DFT results

Q: What does GGA-PBEsol give for Hf2WAl3 (R-3m) (ε = +3% along [0001], all other strain components zero)?
A: The min. optical phonon freq. at Γ (imag. as negative) is 94.89 1/cm.

Q: What does rVV10 give for C3ClN (P21/m)?
A: The VRH shear modulus G is 6.10 GPa, the E_Hill is 15.98 GPa and the isotropic Poisson ratio (VRH) is 0.309.

Task: estimate the r2SCAN meta-GGA result for rock-salt HgSe (Fm-3m).
Answer: N(E) within ~0.4 eV of E_F 0.433 states/eV per atom and largest normal-mode wavenumber at the simulation cell's Brillouin-zone center 156.1 1/cm

Task: estimate the vdW-DF-cx result for Ti2CuB2 (P4/mbm) (remark: doubtful: it includes the strain energy of another functional's geometry).
Answer: E_form -0.65 eV atom⁻¹

Task: estimate the GGA-PBEsol result for Hf3MoC4 (Pm-3m).
Answer: average volume per atom 11.6 Å^3/atom

Q: What does DFT-LDA give for Sr2PtCu (R3m)?
A: The average volume per atom is 29.8 Å^3/atom.

Q: What does PET-OMAD-S (machine-learned potential) give for Ru4Al3In9 (P1)?
A: The VRH shear modulus G is 55.02 GPa, the E_Hill is 139.2 GPa, the largest normal-mode wavenumber at the simulation cell's Brillouin-zone center is 356.9 1/cm, the ΔH_mix relative to RuIn3 (P42/mnm) and RuAl3 (P42/mnm) is 25.51 meV per atom, the isotropic Poisson ratio (VRH) is 0.265 and the polycrystalline P-wave velocity is 4.745 km s⁻¹.

Q: What does r2SCAN meta-GGA give for La2LiZnSi2 (P-6m2) (on the lattice of La2CuZnSi2)?
A: The average nearest-neighbor distance is 2.682 Å and the average nearest-neighbor distance at the 3-coordinate Li site is 2.422 Å.

Q: What does r2SCAN+rVV10 give for InSe (C2/m) (remark: doubtful: it relaxed to a cell whose proportions differ from the given one's by over 8%)?
A: The average volume per atom is 26.6 Å^3/atom.

Task: estimate the GGA-PBEsol result for YAl2Ge2 (P-3m1).
Answer: E_form -0.46 eV atom⁻¹

Q: What does r2SCAN-L give for Cu2NiPt (P4/mmm) (on the lattice of Cu2NiCo)?
A: The average electron speed at the Fermi level is 2.855 10⁵ m/s and the largest single-site spin moment (m_max) is 0.000 μB.

Q: What does vdW-DF3-opt2 give for Au3InSb2 (I4/mmm) (remark: doubtful: it includes the strain energy of another functional's geometry)?
A: The E_form is -0.08 eV atom⁻¹.

Q: What does r2SCAN meta-GGA give for IrAgIn2 (Pmmm)?
A: The theoretical bandgap energy is 0.00 eV.

Task: estimate the HSE06 hybrid DFT result for Ti3Co2Ga3 (P-62m) (remark: without LO-TO splitting).
Answer: highest-frequency Γ mode without LO–TO splitting 298 1/cm

Task: estimate the SevenNet-0 (machine-learned potential) result for BaSr5SSe3Te2 (Cm) (-0.8% uniaxial strain parallel to [100]).
Answer: strain energy E_s 0.409 meV per atom and tension-positive uniaxial stress -0.486 GPa

Q: What does MACE-MPA-0 (machine-learned potential) give for Eu2FeH6 (Fm-3m) (+1% biaxial strain in the (001) plane) (remark: without LO-TO splitting)?
A: The highest-frequency Γ mode without LO–TO splitting is 1607 1/cm.